Simulation summary

crystal  space group  functional  result
S$_{5}$SeSr$_{6}$  C2/m  r²SCAN+rVV10  stiffness coefficient c$_{11}$ 97.1 GPa; stiffness coefficient c$_{12}$ 26.5 GPa; stiffness coefficient c$_{13}$ 35.2 GPa; stiffness coefficient c$_{22}$ 97.1 GPa; stiffness coefficient c$_{23}$ 35.2 GPa; stiffness coefficient c$_{33}$ 88.4 GPa
FeGaHf$_{2}$  P4/mmm  r2SCAN  stiffness coefficient c$_{11}$ 207 GPa; stiffness coefficient c$_{12}$ 95.5 GPa; stiffness coefficient c$_{13}$ 101 GPa; stiffness coefficient c$_{33}$ 197 GPa; stiffness coefficient c$_{44}$ 63.9 GPa; stiffness coefficient c$_{66}$ 54.1 GPa
BaPdGa2Ge  I4mm  r2SCAN  stiffness coefficient c$_{11}$ 101 GPa; stiffness coefficient c$_{12}$ 44.8 GPa; stiffness coefficient c$_{13}$ 54.6 GPa; stiffness coefficient c$_{33}$ 101 GPa; stiffness coefficient c$_{44}$ 36.5 GPa; stiffness coefficient c$_{66}$ 31.6 GPa
STi$_{2}$  Pnma  r2SCAN  stiffness coefficient c$_{11}$ 273 GPa; stiffness coefficient c$_{12}$ 125 GPa; stiffness coefficient c$_{13}$ 31.4 GPa; stiffness coefficient c$_{22}$ 267 GPa; stiffness coefficient c$_{23}$ 119 GPa; stiffness coefficient c$_{33}$ 223 GPa
In$_{3}$Pt$_{4}$SiY$_{2}$  P-4m2  r2SCAN  stiffness coefficient c$_{11}$ 144 GPa; stiffness coefficient c$_{12}$ 98.8 GPa; stiffness coefficient c$_{13}$ 120 GPa; stiffness coefficient c$_{33}$ 156 GPa; stiffness coefficient c$_{44}$ 30.7 GPa; stiffness coefficient c$_{66}$ 46.5 GPa
Sr3Au4Sn2  C2/m  r2SCAN  stiffness coefficient c$_{44}$ 24.8 GPa; stiffness coefficient c$_{55}$ 22.3 GPa; stiffness coefficient c$_{66}$ 25.5 GPa; stiffness coefficient c$_{15}$ -5.8 GPa; stiffness coefficient c$_{25}$ -9.0 GPa; stiffness coefficient c$_{35}$ -9.0 GPa
Al$_{9}$Au$_{2}$Ba$_{3}$  Immm  r2SCAN  stiffness coefficient c$_{11}$ 126 GPa; stiffness coefficient c$_{12}$ 34.9 GPa; stiffness coefficient c$_{13}$ 34.5 GPa; stiffness coefficient c$_{22}$ 65.9 GPa; stiffness coefficient c$_{23}$ 15.7 GPa; stiffness coefficient c$_{33}$ 123 GPa
Cu$_{6}$La$_{4}$MnS$_{10}$  P-1  r2SCAN  stiffness coefficient c$_{11}$ 99.2 GPa; stiffness coefficient c$_{12}$ 60.6 GPa; stiffness coefficient c$_{13}$ 56.7 GPa; stiffness coefficient c$_{22}$ 149 GPa; stiffness coefficient c$_{23}$ 57.1 GPa; stiffness coefficient c$_{33}$ 130 GPa
CdMg  Pmma  r2SCAN  stiffness coefficient c$_{44}$ 24.2 GPa; stiffness coefficient c$_{55}$ 29.7 GPa; stiffness coefficient c$_{66}$ 31.1 GPa
Fe$_{2}$NiPt  P4/mmm  r2SCAN  stiffness coefficient c$_{11}$ 250 GPa; stiffness coefficient c$_{12}$ 177 GPa; stiffness coefficient c$_{13}$ 160 GPa; stiffness coefficient c$_{33}$ 320 GPa; stiffness coefficient c$_{44}$ 111 GPa; stiffness coefficient c$_{66}$ 131 GPa
CaLa2Ni4Ga2  C2/m  r2SCAN  stiffness coefficient c$_{44}$ 40.8 GPa; stiffness coefficient c$_{55}$ 23.0 GPa; stiffness coefficient c$_{66}$ 12.6 GPa; stiffness coefficient c$_{15}$ -9.1 GPa; stiffness coefficient c$_{25}$ 1.5 GPa; stiffness coefficient c$_{35}$ 14.4 GPa
EuBi2O4Cl  P4/mmm  r2SCAN  stiffness coefficient c$_{11}$ 171 GPa; stiffness coefficient c$_{12}$ 88.4 GPa; stiffness coefficient c$_{13}$ 31.0 GPa; stiffness coefficient c$_{33}$ 88.2 GPa; stiffness coefficient c$_{44}$ 20.5 GPa; stiffness coefficient c$_{66}$ 82.0 GPa
Se$_{3}$Sn$_{4}$Te  Pm  r²SCAN+rVV10  stiffness coefficient c$_{46}$ 19.0 GPa
CrMn$_{5}$O$_{12}$  C2/m  r²SCAN+U+rVV10  stiffness coefficient c$_{11}$ 349 GPa; stiffness coefficient c$_{12}$ 106 GPa; stiffness coefficient c$_{13}$ 19.8 GPa; stiffness coefficient c$_{22}$ 349 GPa; stiffness coefficient c$_{23}$ 19.9 GPa; stiffness coefficient c$_{33}$ 48.6 GPa
Ca2ZnHfS5  Cmc21  r2SCAN  stiffness coefficient c$_{11}$ 134 GPa; stiffness coefficient c$_{12}$ 26.1 GPa; stiffness coefficient c$_{13}$ 21.2 GPa; stiffness coefficient c$_{22}$ 103 GPa; stiffness coefficient c$_{23}$ 32.5 GPa; stiffness coefficient c$_{33}$ 52.2 GPa
MgSiZn  Pnma  r2SCAN  stiffness coefficient c$_{44}$ 18.8 GPa; stiffness coefficient c$_{55}$ 42.6 GPa; stiffness coefficient c$_{66}$ 16.1 GPa
Hf2ZnAl3  R-3m  r2SCAN  stiffness coefficient c$_{11}$ 268 GPa; stiffness coefficient c$_{12}$ 54.9 GPa; stiffness coefficient c$_{13}$ 58.7 GPa; stiffness coefficient c$_{33}$ 273 GPa; stiffness coefficient c$_{44}$ 108 GPa; stiffness coefficient c$_{14}$ -8.0 GPa
Ge$_{4}$In$_{2}$Ir$_{4}$Sr  I-42m  r2SCAN  stiffness coefficient c$_{11}$ 261 GPa; stiffness coefficient c$_{12}$ 59.5 GPa; stiffness coefficient c$_{13}$ 107 GPa; stiffness coefficient c$_{33}$ 243 GPa; stiffness coefficient c$_{44}$ 99.9 GPa; stiffness coefficient c$_{66}$ 67.8 GPa
C$_{5}$TaTi$_{5}$  C2/m  r2SCAN  stiffness coefficient c$_{44}$ 155 GPa; stiffness coefficient c$_{55}$ 174 GPa; stiffness coefficient c$_{66}$ 159 GPa; stiffness coefficient c$_{15}$ -9.5 GPa; stiffness coefficient c$_{25}$ 3.0 GPa; stiffness coefficient c$_{35}$ 6.9 GPa
La3Ga4Si6  P-3m1  r2SCAN  stiffness coefficient c$_{11}$ 102 GPa; stiffness coefficient c$_{12}$ 69.2 GPa; stiffness coefficient c$_{13}$ 51.8 GPa; stiffness coefficient c$_{33}$ 124 GPa; stiffness coefficient c$_{44}$ 41.5 GPa; stiffness coefficient c$_{14}$ 12.0 GPa
Ag$_{2}$AlSc$_{3}$  Cmmm  r2SCAN  stiffness coefficient c$_{11}$ 156 GPa; stiffness coefficient c$_{12}$ 33.2 GPa; stiffness coefficient c$_{13}$ 74.3 GPa; stiffness coefficient c$_{22}$ 157 GPa; stiffness coefficient c$_{23}$ 70.1 GPa; stiffness coefficient c$_{33}$ 111 GPa
CuS$_{10}$Ti$_{5}$  P-1  r2SCAN  stiffness coefficient c$_{11}$ 159 GPa; stiffness coefficient c$_{12}$ 25.0 GPa; stiffness coefficient c$_{13}$ 32.9 GPa; stiffness coefficient c$_{22}$ 73.1 GPa; stiffness coefficient c$_{23}$ 43.8 GPa; stiffness coefficient c$_{33}$ 114 GPa
CuIn$_{3}$Sc$_{2}$  Pmm2  r2SCAN  stiffness coefficient c$_{11}$ 114 GPa; stiffness coefficient c$_{12}$ 46.1 GPa; stiffness coefficient c$_{13}$ 43.0 GPa; stiffness coefficient c$_{22}$ 140 GPa; stiffness coefficient c$_{23}$ 67.4 GPa; stiffness coefficient c$_{33}$ 141 GPa
Cs$_{2}$O$_{2}$Pb  P-1  r²SCAN+rVV10  stiffness coefficient c$_{45}$ 0.6 GPa; stiffness coefficient c$_{46}$ 0.8 GPa; stiffness coefficient c$_{56}$ 0.3 GPa